Simulation summary

formula & case & method & remark & Gibbs free energy at 25 °C of the upper point relative to the lower point (points taken from the ωB97M-V barrier) [kJ mol⁻¹] \\
\hline
aqueous oxidation of the Si-As bond of SiH2(OH)-AsH2 (a cluster model of arsenic-doped silicon) by peracetic acid & reactants plus 3 explicit H2O, etchant conc. 1 M, multistep oxidative route & B3LYP-D4/C-PCM & this method missed its lab check; B3LYP-D4 and ωB97M-V disagree, so the saddle may be misplaced & 57.2 \\
oxidative attack by H$_2$O$_2$ on the Si–H bond of SiH$_2$F-H in water & reactants plus 3 explicit H2O, etchant conc. 1 M, multistep oxidative route & B3LYP-D4/C-PCM & this method missed its lab check & 88.7 \\
Si–N bond cleavage in the silicon nitride cluster model Si(NH$_2$)$_2$F-NHSiH$_3$ by F⁻ with NH$_4$⁺ in aqueous solution & associative route in 1 M pre-associated etchant with 3 extra explicit solvent waters & B3LYP-D4/C-PCM & this method missed its lab check; probably overstates the barrier, as another protonated group would leave first; ωB97M-V's Si-N barriers are far below those from measured etch rates & 35.3 \\
aqueous reaction Si(OSiH$_3$)$_2$(OH)-CH$_3$ + H2O (Si–C cleavage, low-k organosilicate cluster model) & model with 3 extra explicit waters, reacting associatively in pure water & B3LYP-D4/C-PCM & this method missed its lab check & 221.3 \\
the aqueous cleavage of the Si-O bond of Si(CH3)3-OSiH3 (a cluster model of a low-k organosilicate) by H3PO4 & 3 further explicit waters, etchant at 1 mol/L, direct path with no adduct & B3LYP-D4/C-PCM & this method missed its lab check & 109.5 \\
combined attack of HF(aq) and H3O⁺(aq) that cleaves the Si–N bond in silicon nitride modeled as the cluster SiF3-NHSi(OH)3 & associative route in 1 M pre-associated etchant with 3 extra explicit solvent waters & B3LYP-D4/C-PCM & this method missed its lab check; ωB97M-V's Si-N barriers are far below those from measured etch rates & 29.8 \\
the aqueous cleavage of the Ge-Ge bond of GeH3-GeH3 (a cluster model of germanium) by water & 3 further explicit waters, in pure water, direct path with no adduct & B3LYP-D4/C-PCM & this method missed its lab check; rough, as its top isn't a saddle; ωB97M-V's barriers for Ge and SiGe are far above those from measured etch rates & 173.2 \\
oxidation of the Ge–Si bond in the SiGe cluster model GeH$_2$(SiH$_3$)-SiH$_3$ by Cl$_2$ in aqueous solution & 3 additional explicit water molecules, 1 M etchant, single-step oxidation & B3LYP-D4/C-PCM & this method missed its lab check; ωB97M-V's barriers for Ge and SiGe are far above those from measured etch rates & 83.0 \\
aqueous cleavage of the Si-O bond of SiF2-O in the ring SiF2O(SiH2O)3 (a cluster model of SiO2) by OH⁻ & associative attack at 1 molar etchant, with 3 more water molecules included explicitly & B3LYP-D4/C-PCM & this method missed its lab check & 53.4 \\
aqueous reaction Si(OSiH$_3$)$_2$(NH$_2$)-NHSiH$_3$ + H$_3$O⁺ (acid hydrolysis of the Si-N bond, silicon oxynitride cluster model) & associative attack at 1 molar etchant, with 3 more water molecules included explicitly & B3LYP-D4/C-PCM & this method missed its lab check; ωB97M-V's Si-N barriers are far below those from measured etch rates & 29.3 \\
aqueous cleavage of the Ge-S bond of Ge(OH)3-SGeH3 (a cluster model of sulfur-passivated germanium) by OH⁻ & associative attack at 1 molar etchant, with 3 more water molecules included explicitly & B3LYP-D4/C-PCM & this method missed its lab check & 48.0 \\
the aqueous cleavage of the Zn-O bond of Zn(OH)(H2O)2-OIn(OH)2(H2O) (a cluster model of an oxide of In, Ga, Zn or Sn, such as IGZO or ITO) by H3PO4 & 3 further explicit waters, etchant at 1 mol/L, a path on which the metal first binds the new group & B3LYP-D4/C-PCM & this method missed its lab check; the metal has fewer neighbors than in many solids, so may react far more easily than its film; the metal may hold too few waters; ωB97M-V's barriers on metals are below measured ones; forms with a further bridge, which can be much lower, were left out & 23.7 \\